First-principles data

## YScIn2N4 (P2/m), +2.4% biaxial strain in the (001) plane
DFT-r2SCAN results
lattice constant a: 5.783 Å
lattice constant b: 3.427 Å
lattice constant c: 5.751 Å
density: 6.534 g/cm³
mean distance to the nearest neighbour: 2.347 Å
shortest distance from N to its first shell of neighbours: 2.317 Å

## MgScNO (P4/mmm), at 10 GPa
DFT-r2SCAN results
lattice constant a: 3.065 Å
lattice constant c: 4.303 Å
density: 4.077 g/cm³
mean distance to the nearest neighbour: 2.151 Å
shortest distance from Mg to its first shell of neighbours: 2.151 Å
longest distance from Mg to its first shell of neighbours: 2.168 Å